DFT results

C24H26Cl14N4Si (#12) / r²SCAN+rVV10 / nearest neighbours (H–C) 1.08 Å / nearest neighbours (N–C) 1.34 Å / nearest neighbours (H–Si) 1.48 Å / nearest neighbours (C–Cl) 1.77 Å / nearest neighbours (H–Cl) 2.22 Å
Cu4Ni2Sr3P6 (#71) / DFT (r2SCAN) / nearest neighbours (Ni–P) 2.29 Å / nearest neighbours (P–P) 2.29 Å / nearest neighbours (Cu–P) 2.31 Å / nearest neighbours (Sr–P) 3.16 Å
AuRb5As2 (#194) / r²SCAN+rVV10 / nearest neighbours (Au–As) 2.49 Å / nearest neighbours (Rb–As) 3.40 Å / nearest neighbours (Rb–Au) 3.42 Å
Np2CrCl8 (#12) / r²SCAN+U+rVV10 / nearest neighbours (Cr–Cl) 2.39 Å / nearest neighbours (Np–Cl) 2.72 Å
TiSc3Tl3Se8 (#166) / r²SCAN+rVV10 / nearest neighbours (Ti–Se) 2.61 Å / nearest neighbours (Sc–Se) 2.69 Å / nearest neighbours (Tl–Se) 3.23 Å
MnBaLiH6 (#187) / DFT (r2SCAN) / nearest neighbours (Mn–H) 1.66 Å / nearest neighbours (Li–H) 1.88 Å / nearest neighbours (Ba–H) 2.80 Å
NiCo2Sc6 (#71) / DFT (r2SCAN) / nearest neighbours (Co–Co) 2.13 Å / nearest neighbours (Sc–Co) 2.51 Å / nearest neighbours (Sc–Ni) 2.73 Å
GaV4AsN2 (#187) / DFT (r2SCAN) / nearest neighbours (V–N) 2.01 Å / nearest neighbours (V–As) 2.55 Å / nearest neighbours (V–Ga) 2.72 Å
PdNi3Hf3As4 (#6) / DFT (r2SCAN) / nearest neighbours (Ni–As) 2.34 Å / nearest neighbours (Pd–As) 2.50 Å / nearest neighbours (Hf–As) 2.59 Å
ordered Zr0.5Ti1.5S3 (#163) / DFT (r2SCAN) / nearest neighbours (Ti–S) 2.47 Å / nearest neighbours (Zr–S) 2.57 Å
In3Cr2Cl7 (C2/m) / r²SCAN+U+rVV10 / nearest neighbours (Cr–Cl) 2.39 Å / nearest neighbours (In–Cl) 2.98 Å
Ga3Ni2MnTi3 (#189) / DFT (r2SCAN) / nearest neighbours (Ti–Mn) 2.41 Å / nearest neighbours (Ti–Ni) 2.57 Å / nearest neighbours (Ni–Ga) 2.63 Å
BaScHS2 (P4/mmm) / DFT (r2SCAN) / nearest neighbours (Sc–H) 2.07 Å / nearest neighbours (Sc–S) 2.54 Å / nearest neighbours (Ba–S) 3.27 Å
NbZr2Sc3N6 (#12) / DFT (r2SCAN) / nearest neighbours (Sc–N) 2.24 Å / nearest neighbours (Nb–N) 2.25 Å / nearest neighbours (Zr–N) 2.25 Å
Cs2PaCl6 (P-3m1) / r²SCAN+rVV10 / nearest neighbours (Pa–Cl) 2.64 Å / nearest neighbours (Cs–Cl) 3.62 Å
C12H10HgSe2 (#14) / r²SCAN+rVV10 / nearest neighbours (C–H) 1.08 Å / nearest neighbours (C–C) 1.39 Å / nearest neighbours (C–Se) 1.92 Å / nearest neighbours (Hg–Se) 2.52 Å